Calculated properties

near-interface Ge dangling bond with two Si and one Ge back-bonds at SiO2 on strain-relaxed Si0.25Ge0.75(001), 0.9 Å into the Si0.25Ge0.75 from interface 1, total charge 0, reaction: Ge-H + H2O → Ge-OH + H2; r²SCAN + harmonic transition-state theory (remark: one path at one site in one model; an end point may not be fully relaxed; the products have a lower arrangement; only H's modes are counted, with one too many at the saddle; no tunnelling; not checked against measurements); k_r,H/k_r,D at 125 °C 1.0; k_r,H/k_r,D at 400 °C 1.1
O vacancy close to the Si(001)/Si4O5N2 interface, 0.8 Å into the amorphous Si4O5N2 from interface 1, total charge 0, reaction: among the atoms of Si-Si + HF, a step that breaks F-H and forms Si-F and Si-H; r²SCAN + harmonic transition-state theory (remark: one path at one site in one model; a more direct path may be much lower; an end point may not be fully relaxed; may include a change elsewhere in the stack; more than one step, with one saddle converged; the path dips below its end; the products have a lower arrangement; only H's modes are counted; no tunnelling; not checked against measurements); k_r,H/k_r,D at 125 °C 1.2; k_r,H/k_r,D at 400 °C 1.3
AsGaIn≡As• centre near the interface of Al2O3 on As-terminated In0.5Ga0.5As(001), 1.4 Å into the In0.5Ga0.5As from interface 2, the lower As-terminated (001) face of In0.5Ga0.5As against Al2O3, total charge 0, reaction: As-H + H′2 → As-H′ + HH′; r²SCAN + harmonic transition-state theory (remark: one path at one site in one model; an end point may not be fully relaxed; more than one step, with one saddle converged; only H's modes are counted; no tunnelling; not checked against measurements); k_r,H/k_r,D at 125 °C 2.5; k_r,H/k_r,D at 400 °C 1.8
regular Si-N bond near the nitrided SiO2/4H-SiC interface on the polar faces, 0.3 Å into the amorphous SiO2 from interface 1, the Si face, (0001), of 4H-SiC against nitrided SiO2, total charge 0, reaction: among the atoms of Si-N + HCl, a step that breaks Si-C and Cl-H and forms Si-Cl, Si-C and N-H; r²SCAN + harmonic transition-state theory (remark: one path at one site in one model; a more direct path may be much lower; more than one step, with one saddle converged; only H's modes are counted; no tunnelling; not checked against measurements); k_r,H/k_r,D at 125 °C 3.5; k_r,H/k_r,D at 400 °C 2.2
O vacancy close to the Si(001)/Al2O3 interface, 0.5 Å into the amorphous Al2O3 from interface 2, the lower (001) face of Si against Al2O3, total charge +1, reaction: H in the O vacancy → the vacancy + H on a nearby anion; r²SCAN + harmonic transition-state theory (remark: one path at one site in one model; the products have a lower arrangement; only H's modes are counted; no tunnelling; not checked against measurements); k_r,H/k_r,D at 125 °C 4.4; k_r,H/k_r,D at 400 °C 2.5
a-Al2O3/a-SiO2 interface with a nearby oxygen vacancy, 6.1 Å into the amorphous SiO2 from interface 1, total charge 0, reaction: among the atoms of Si-Si + HF, a step that breaks F-H and forms Si-H and Si-F; r²SCAN + harmonic transition-state theory (remark: one path at one site in one model; a more direct path may be much lower; may include a change elsewhere in the stack; only H's modes are counted, with one too many at the saddle; no tunnelling; not checked against measurements); k_r,H/k_r,D at 125 °C 1.1; k_r,H/k_r,D at 400 °C 1.1
a Ge dangling bond (backed by two Ge and one O) near the interface of Al2O3 on Ge(001), 0.3 Å into the Ge from interface 2, the lower (001) face of Ge against Al2O3, total charge 0, reaction: Ge-H + HF → Ge-F + H2; r²SCAN + harmonic transition-state theory (remark: one path at one site in one model; the products have a lower arrangement; only H's modes are counted; no tunnelling; not checked against measurements); k_r,H/k_r,D at 125 °C 2.1; k_r,H/k_r,D at 400 °C 1.9
threefold-coordinated Ga atom with one dangling bond and three N neighbours, near the interface between SiO2 and the polar faces of Al0.25Ga0.75N, 0.6 Å into the Al0.25Ga0.75N from interface 1, the metal face, (0001), of Al0.25Ga0.75N against SiO2, total charge 0, reaction: among the atoms of Ga• + HCl, a step that breaks Ga-Cl, Ga-H, Ga-O and Cl-H and forms Al-Cl and O-H; r²SCAN + harmonic transition-state theory (remark: one path at one site in one model; a more direct path may be much lower; may include a change elsewhere in the stack; only H's modes are counted, with one too many at the saddle; no tunnelling; not checked against measurements); k_r,H/k_r,D at 125 °C 3.4; k_r,H/k_r,D at 400 °C 1.9